First-principles data

compound & symmetry & case & theory & distance from O to Al (the 4 nearest Al) [Å] & stretching force constant between O and Al (the 4 nearest Al) [eV/Å²] & distance from O to P (the 6 nearest P) [Å] & stretching force constant between O and P (the 6 nearest P) [eV/Å²] \\
\hline
zinc-blende AlP & F$\bar{4}$3m & O$_\text{i}$ center, charge state -2 & PBEsol & 1.97 & 2.3 & 2.89 & 2.7 \\